vanadium niobium oxide (VNbO₄) (space group P2₁); DFT (r2SCAN); cell volume per atom: 11.0 Å^3/atom
potassium iron hafnium oxide (KFeHf₂O₆) (space group Pmmm); PET-OMat-S (machine-learned potential); cell volume per atom: 14.5 Å^3/atom
In3AlGa2P3As3 (space group P31m), P31m order with 67% unlike pairs; GFN1-xTB (tight binding); cell volume per atom: 24.1 Å^3/atom
ordered CaCd₀.₅Zn₀.₅O₂ (space group Cm); MACE-MPA-0 (machine-learned potential); cell volume per atom: 15.8 Å^3/atom